Computed values

AlGa<sub>3</sub>O<sub>4</sub>F<sub>4</sub> (P3m1, trigonal) by PBEsol+D3 → mean electron mass 0.34 electron masses